## trigonal V5W4 (space group P-3m1)
DFT (r2SCAN) results
cell parameter a: 4.330 angstrom
lattice constant c: 7.942 angstrom

## tetragonal GaAl3As4 (space group I-42m), zinc atom occupying an aluminum lattice site (site 1 of 2), 1 of 15 replaced
DFT (r2SCAN) results
cell parameter a: 5.674 angstrom
lattice constant c: 11.34 angstrom
average nearest-neighbor distance at the 4-coordinate dopant site: 2.447 angstrom
relative change in volume per atom: -0.116 %

## orthorhombic MoAu5 (space group Amm2)
DFT (r2SCAN) results
cell parameter a: 4.866 angstrom
cell length b: 8.566 angstrom
lattice constant c: 4.954 angstrom
theoretical density: 17.38 g/cc
average nearest-neighbor distance: 2.808 angstrom
average distance from Mo to its 12 nearest neighbors: 2.884 angstrom

## monoclinic Mg2Sn2P3As (space group C2), gold atom occupying a magnesium lattice site, 1 of 12 replaced
DFT (r2SCAN) results
cell parameter a: 12.95 angstrom
cell length b: 5.932 angstrom
lattice constant c: 5.984 angstrom
average nearest-neighbor distance at the 4-coordinate dopant site: 2.481 angstrom
relative change in volume per atom: -0.480 %

## monoclinic In5P3S3 (space group Pm), zinc atom occupying an indium lattice site (next to 1 P and 3 S), 1 of 15 replaced
DFT (r2SCAN) results
cell parameter a: 4.062 angstrom
cell length b: 12.22 angstrom
lattice constant c: 5.861 angstrom
average nearest-neighbor distance at the 4-coordinate dopant site: 2.379 angstrom
relative change in volume per atom: -1.210 %

## cubic Y2FeGa6 (space group Fm-3m)
DFT (PBEsol) results
cell parameter a: 8.564 angstrom
theoretical density: 6.894 g/cc
average nearest-neighbor distance: 2.529 angstrom
minimum distance between any two atoms: 2.383 angstrom

## Zr5Si4 (space group P63/mcm)
DFT (r2SCAN) results
cell parameter a: 8.224 angstrom
lattice constant c: 5.648 angstrom

## Mg2TiSiN4 (space group Pmn21), P substituting for N (site 1 of 3), 1 in 16
hybrid DFT (HSE06) results
cell parameter a: 6.409 angstrom
cell length b: 5.785 angstrom
lattice constant c: 5.113 angstrom
average nearest-neighbor distance at the 4-coordinate dopant site: 2.288 angstrom
relative change in volume per atom: 3.777 %

## rhombohedral HfTiNi2Si2 (space group R3m)
DFT (r2SCAN) results
cell parameter a: 3.991 angstrom
lattice constant c: 19.63 angstrom

## triclinic Zr3MoC2N2 (space group P1)
DFT (r2SCAN) results
cell parameter a: 3.238 angstrom
cell length b: 5.588 angstrom
lattice constant c: 5.608 angstrom

## rhombohedral Ti2Pt3Cu3 (space group R32)
DFT (r2SCAN) results
cell parameter a: 7.034 angstrom
lattice constant c: 8.006 angstrom
theoretical density: 12.66 g/cc
average nearest-neighbor distance: 2.509 angstrom
minimum distance between any two atoms: 2.469 angstrom

## hexagonal BaPd6Ge4 (space group P-6m2), zinc atom occupying a germanium lattice site (9-fold site), 1 of 12 replaced
DFT (r2SCAN) results
cell parameter a: 7.288 angstrom
lattice constant c: 4.129 angstrom
average nearest-neighbor distance at the 9-coordinate dopant site: 2.626 angstrom
relative change in volume per atom: -0.296 %

## orthorhombic Ba2VN3 (space group Cmcm)
DFT (r2SCAN) results
cell parameter a: 12.03 angstrom
cell length b: 6.501 angstrom
lattice constant c: 5.850 angstrom

## Ti5Ru8Al3 (space group P2/m), Cd substituting for Al (site 2 of 2), 1 in 6
DFT (r2SCAN) results
cell parameter a: 6.813 angstrom
cell length b: 3.065 angstrom
lattice constant c: 10.95 angstrom
average nearest-neighbor distance at the 14-coordinate dopant site: 2.840 angstrom
relative change in volume per atom: 1.329 %

## monoclinic Sr2In2Bi2As (space group C2/m)
DFT (r2SCAN) results
cell parameter a: 12.99 angstrom
cell length b: 4.324 angstrom
lattice constant c: 8.598 angstrom

## tetragonal SrAgAl6 (space group P4/mmm)
DFT (r2SCAN) results
cell parameter a: 4.424 angstrom
lattice constant c: 8.459 angstrom

## monoclinic Pb8S5Se3 (space group Pm), arsenic atom occupying a sulfur lattice site (site 2 of 5), 1 of 10 replaced
DFT (r2SCAN) results
cell parameter a: 7.388 angstrom
cell length b: 4.262 angstrom
lattice constant c: 14.23 angstrom
average nearest-neighbor distance at the 6-coordinate dopant site: 2.966 angstrom
relative change in volume per atom: -0.353 %

## hexagonal Hf4GaGeC2 (space group P-6m2), yttrium atom occupying a hafnium lattice site (site 2 of 2), 1 of 16 replaced
DFT (r2SCAN) results
cell parameter a: 3.312 angstrom
lattice constant c: 13.69 angstrom
average nearest-neighbor distance at the 3-coordinate dopant site: 2.476 angstrom
relative change in volume per atom: 1.529 %

## pyrite-type palladium pernitride, ruthenium atom occupying a palladium lattice site, 1 of 16 replaced
DFT (r2SCAN) results
cell parameter a: 4.963 angstrom
average nearest-neighbor distance at the 6-coordinate dopant site: 2.095 angstrom
relative change in volume per atom: -3.177 %

## monoclinic Mg2PdAu8 (space group C2/m)
DFT (r2SCAN) results
cell parameter a: 14.78 angstrom
cell length b: 4.063 angstrom
lattice constant c: 6.509 angstrom
theoretical density: 15.28 g/cc
average nearest-neighbor distance: 2.833 angstrom
β (conventional cell): 105.8 deg

## C15 TiCo2, magnesium atom occupying a cobalt lattice site, 1 of 16 replaced
DFT (r2SCAN) results
cell parameter a: 6.634 angstrom
average nearest-neighbor distance at the 6-coordinate dopant site: 2.406 angstrom
relative change in volume per atom: 2.567 %

## InGa3PAs3 (space group Amm2), Si substituting for Ga (next to 2 As and 2 P), 1 in 12
DFT (r2SCAN) results
cell parameter a: 4.048 angstrom
cell length b: 8.129 angstrom
lattice constant c: 11.48 angstrom
average nearest-neighbor distance at the 4-coordinate dopant site: 2.402 angstrom
relative change in volume per atom: 0.496 %

## orthorhombic In2AlBSb4 (space group Pmm2), tin atom occupying an indium lattice site, 1 of 8 replaced
DFT (r2SCAN) results
cell parameter a: 4.354 angstrom
cell length b: 8.621 angstrom
lattice constant c: 6.198 angstrom
average nearest-neighbor distance at the 4-coordinate dopant site: 2.823 angstrom
relative change in volume per atom: 0.365 %

## hexagonal Sc10Ga3As3 (space group P-62m), titanium atom occupying a scandium lattice site (next to 3 As, 3 Ga and 2 Sc), Ti doping level: 10%
DFT (r2SCAN) results
cell parameter a: 7.900 angstrom
lattice constant c: 5.810 angstrom
average nearest-neighbor distance at the 8-coordinate dopant site: 2.819 angstrom
relative change in volume per atom: -2.449 %

## trigonal Ba3Zr2TiO9 (space group P-3m1)
DFT (PBEsol) results
cell parameter a: 5.807 angstrom
lattice constant c: 7.118 angstrom

## tetragonal K2CaCdSb2 (space group P-4m2), indium atom occupying a cadmium lattice site, 1 of 4 replaced
DFT (r2SCAN) results
cell parameter a: 5.019 angstrom
lattice constant c: 8.411 angstrom
average nearest-neighbor distance at the 4-coordinate dopant site: 3.125 angstrom
relative change in volume per atom: 1.558 %

## orthorhombic Ba3Sb2O (space group Pbam), tin atom occupying an antimony lattice site (site 1 of 2), 1 of 16 replaced
DFT (r2SCAN) results
cell parameter a: 12.63 angstrom
cell length b: 12.88 angstrom
lattice constant c: 5.077 angstrom
average distance from the dopant site to its nearest neighbor: 2.865 angstrom
relative change in volume per atom: 0.497 %

## monoclinic Ba8AuN2 (space group C2/m), strontium atom occupying a barium lattice site (6-fold site), Sr doping level: 12.5%
DFT (r2SCAN) results
cell parameter a: 16.66 angstrom
cell length b: 9.507 angstrom
lattice constant c: 7.403 angstrom
average distance from the dopant site to its nearest neighbor: 2.378 angstrom
relative change in volume per atom: -3.241 %

## cubic WAl12 (space group Im-3), beryllium atom occupying an aluminum lattice site, Be doping level: 8.33%
DFT (r2SCAN) results
cell parameter a: 7.484 angstrom
average nearest-neighbor distance at the 11-coordinate dopant site: 2.746 angstrom
relative change in volume per atom: -2.164 %

## trigonal Ag2Cu2Al (space group P3m1), gold atom occupying a copper lattice site (site 4 of 4), Au doping level: 6.25%
DFT (r2SCAN) results
cell parameter a: 2.807 angstrom
lattice constant c: 21.69 angstrom
average nearest-neighbor distance at the 12-coordinate dopant site: 2.761 angstrom
relative change in volume per atom: 0.926 %

## cubic Ca6HfS8 (space group Fm-3m)
DFT (r2SCAN) results
cell parameter a: 11.31 angstrom

## rhombohedral Pb3SnSeTe3 (space group R3m), arsenic atom occupying a tellurium lattice site (site 1 of 3), 1 of 12 replaced
DFT (r2SCAN) results
cell parameter a: 4.481 angstrom
lattice constant c: 44.61 angstrom
average nearest-neighbor distance at the 6-coordinate dopant site: 3.041 angstrom
relative change in volume per atom: -1.560 %